LaPdPtZn2 in Imm2, no. 44; r²SCAN; ε1 at 633 nm: -4.5; optical dielectric constant (imaginary part, 633 nm): 14